Computed values

crystal & space group & functional & result & experiment \\
\hline
Sm-type Tm & - & DFT-r2SCAN & unscreened plasma energy of the conduction electrons 2.96 eV; minimum unscreened plasma energy over polarizations 1.63 eV; lowest-energy plasmon 12.52 eV; quasi-static Q_LSPR (−ε1/ε2) at 633 nm 0.08; solar-weighted absorptance of an optically thick sample 45 %; fraction of daylight transmitted by a 10-nm-thick film 26 % & - \\
Ni4ZnIn & C2/m & DFT-r2SCAN & plasma frequency 4.95 eV; Fermi velocity vF (rms) 4.16 ×10⁵ m/s; ρ0λ product 8.82 ×10⁻¹⁶ Ω m²; min. plasma freq. 4.77 eV; largest intraband plasma frequency 5.25 eV; electrical resistivity times electron mean free path (ρ·λ) for transport along the best axis 8.08 ×10⁻¹⁶ Ω m² & - \\
Al₂CuIr₂MnV₂ & P4̄m2, No. 115 & DFT-r2SCAN & maximum spin moment within an atomic sphere 3.23 Bohr magnetons & - \\
Ba2Sb2Se5 & P21 & DFT-HSE06 & calculated min. direct gap 1.68 eV; calculated electronic band gap Eg with SOC included 1.50 eV; calculated Eg^dir (with SOC) 1.62 eV & - \\
MoCeNaO₄ & Imma, No. 74 & DFT-HSE06 & highest Mo on-site moment magnitude within atom-centered spheres 1.62 Bohr magnetons & - \\
La₄PTeS₂ & P2/m, No. 10 & r2SCAN+rVV10 & wavelength at the reflectance minimum 610 nm; reflectance at the dip 9 % & - \\
PbSe & Cm, No. 8 & r2SCAN+rVV10 & calculated min. direct gap 1.27 eV; calculated electronic band gap Eg with SOC included 0.75 eV & PbSe (Fm-3m): band gap = 0.28 eV (300 K); PbSe (rocksalt, Fm-3m): smallest direct gap = 0.29 eV (300 K) \\
AuAg₃Ba₂Sb₄ & P4̄m2, No. 115 & r2SCAN+rVV10 & calculated electronic band gap Eg with SOC included 0.00 eV & - \\